First-principles data

- CoFe₁₀Ni (#2): MS-B86bl net magnetic moment 2.42 μB/atom
- H3Se2 (P1), at 1 GPa: r²SCAN (remark: doubtful) hole mass (harmonic mean over directions) 1.918 m_e
- Ga₂N₅Sc₃ (#119), -2.4% biaxial strain in the (001) plane: r²SCAN volume 13.0 Å³/atom
- AsGaInP (#31): GGA-PBEsol lowest optical phonon at the zone centre (negative if imaginary) 60.15 cm⁻¹
- NbO₁₂Sb₆ (#148): r²SCAN density of states within about 0.4 eV of the Fermi level 0.307 states/eV per atom
- CGe₅Si₈ (#160): LDA formation energy 0.20 eV/atom
- Au₂Gd₂In (#127): GGA-PBEsol elastic constant C13 70.37 GPa, elastic constant C33 112.2 GPa, elastic constant C44 46.11 GPa, largest spin moment on one atom 6.991 μB, Poisson's ratio (Hill average) 0.323, longitudinal speed of sound in a polycrystal 3.361 km/s
- AlGd₃O (#115), at 3 GPa: HSE12s calculated band gap 0.00 eV